Calculated properties

We ran HSE06 on MoSe3 (Imma) and found that its DOS near EF (about ±0.4 eV) is 0.528 states/eV per atom and its ω_max(Γ) of the simulation cell is 281.2 cm^-1. We ran PBEsol+D3 on ZnSnSb2 (I-42d) and found that its theoretical band gap is 0.00 eV. In the lab, ZnSnSb2 (I-42d) shows a band gap of 0.4 eV (chalcopyrite, 298 K).